1. Ba2CdIn2O6 (C2/m): HISS electron effective mass 0.41 m0
2. CuHg2InTe4 (Cm), +3.6% biaxial strain in the (010) plane: MACE-MPA-0 (machine-learned potential) lowest zone-center optical phonon frequency (negative if imaginary) 19.93 cm⁻¹
3. Mo2CrMn3 (R-3m), -0.5% biaxial strain in the (0001) plane: HSE06 DOS within ~0.2 eV of E_F 0.871 states/eV per atom, E_strain 0.762 meV per atom, average in-plane normal stress (+ tensile, − compressive) -2.432 GPa
4. B3NP2 (Imm2, no. 44): r2SCAN longest B–neighbour distance in the first coordination sphere 1.743 Å